Simulation summary

Bi2Sr2O4BrCl (Pm) / DFT (PBEsol) / volume 22.1 Å³/atom